Compound & System & Method & Remark & ¹⁷O quadrupolar coupling constant C_Q [MHz] \\
\hline
melt-quenched amorphous InGaZnO$_{4}$ (quench rate 270 K/ps) & O atom (bonded to 1 In, 1 Ga and 2 Zn; to 1 In, 1 Ga and 1 Zn without the defect; 3.99 Å from the defect) at interstitial H (charge +1; as a hydroxyl; nearest metals Zn at 2.3 Å, Zn at 2.4 Å, Ga at 2.5 Å, Ga at 2.8 Å and In at 3.2 Å) & HSE06 on r2SCAN geometries & such values missed their lab check; a learned potential made the glass & 3.93 \\